Computed values

wurtzite GaAs (P63mc) by GW (G0W0 from PBE) → calculated min. direct gap 1.279 eV [experiment: GaAs (sphalerite, F-43m): band gap = 1.43 eV (at Γ)]